{"compound": "lanthanum iron phosphide (LaFe5P3)", "space_group": "P4mm", "method": "r²SCAN", "density [g/cm³]": 6.64, "energy above competing phases [meV/atom]": 119, "cohesive energy [eV/atom]": 4.67, "states at Fermi level [per eV per atom]": 0.56}
{"compound": "intermetallic Nb3Fe8Zn", "space_group": "P3m1", "method": "r²SCAN", "density [g/cm³]": 8.29, "energy above competing phases [meV/atom]": 56, "cohesive energy [eV/atom]": 4.83, "states at Fermi level [per eV per atom]": 0.66}
{"compound": "calcium tantalum telluride (Ca2TaTe4)", "space_group": "P2/m", "method": "r²SCAN", "density [g/cm³]": 5.78, "energy above competing phases [meV/atom]": 72, "cohesive energy [eV/atom]": 4.24, "states at Fermi level [per eV per atom]": 0.22}
{"compound": "ZrMn3Si8B48", "space_group": "Pm", "method": "r²SCAN", "density [g/cm³]": 2.95, "energy above competing phases [meV/atom]": 54, "cohesive energy [eV/atom]": 5.91, "states at Fermi level [per eV per atom]": 0.10}